lanthanum silver oxide (LaAgO) (No. 129); r²SCAN+D3(BJ); ΔHf: -2.17 eV/atom
sodium indium gallium selenide (Na2InGaSe4) (No. 82); OFR2; ΔHf: -0.89 eV/atom
barium hafnium iron oxide (Ba2HfFeO6) (No. 225); DFT-r2SCAN (remark: doubtful); ΔHf: -2.94 eV/atom
strontium iron ruthenium oxide (Sr3FeRuO8) (No. 160); DFT-r2SCAN (remark: doubtful); ΔHf: -2.12 eV/atom
Ag2HgS3SeSn (No. 6); DFT (LDA) (remark: doubtful: it includes the strain energy of another functional's geometry); ΔHf: -0.20 eV/atom
Cd3PbS2Te2 (No. 6); DFT-r2SCAN; ΔHf: -0.51 eV/atom
intermetallic NbCo2Fe (No. 123); MS1 (remark: not the ground state; doubtful: it includes the strain energy of another functional's geometry); ΔHf: -0.20 eV/atom
Sc2Ru6B (Fm-3m); r²SCAN-L; ΔHf: -0.25 eV/atom